1. Al3 As2 Ga1 Sb2 [Fmm2, no. 42]: HSE03 (remark: doubtful: it includes the strain energy of another functional's geometry) E_mix (ref. Al₂SbAs and Ga₂SbAs, both P4̄m2) 1.523 meV/atom